{"formula": "Sc₂CoZn", "sg": "Fm3̄m", "xc": "r2SCAN", "shear modulus [GPa]": 50, "Young's modulus [GPa]": 126}
{"formula": "Ag2HgSiSeS3", "sg": "Pc", "xc": "r2SCAN+rVV10", "shear modulus [GPa]": 13, "Young's modulus [GPa]": 36}